DFT results

Crystal	System	Functional	Remark	Result
Ge	substitutional Hg atom, at the measured lattice, charge -1, spin 1/2, about Cs symmetry, nucleus: Ge with 3 Ge at 2.42 to 2.44 Å and 1 Hg at 2.59 Å, with the most spin	r²SCAN on HSE06 geometries	probably depends on the cell's size; sensitive to the k-mesh; the isotropic part lacks core polarization	a_iso(⁷³Ge) -33.6 MHz; ⁷³Ge dipolar hyperfine constant T (A∥ = a_iso + 2T) -10.8 MHz
antipolar orthorhombic Pbca Hf0.5Zr0.5O2 with cation fractions of 6.25% gallium and 6.25% phosphorus	0 GPa, Hf14Zr14Ga2P2O64 quasirandom supercell, single configuration	DFT (LDA)	not checked against measurements	relative energy with respect to the ferroelectric Pca2_1 phase 23.6 meV per formula unit